First-principles data

| Crystal | Symmetry | System | Theory | Volume [Å³ per atom] |
|---|---|---|---|---|
| Mg8SnSiGe2 | No. 139 | - | PET-OMat-S (machine-learned potential) | 23 |
| MgCd3Te4 | No. 9 | - | GGA-PBEsol | 34 |
| La2FeCoSi2 | No. 115 | -0.75% isotropic strain within the (001) plane | GGA-PBEsol | 19 |
| SnPb2Ge3 | No. 119 | -0.75% isotropic strain within the (001) plane | GGA-PBE | 32 |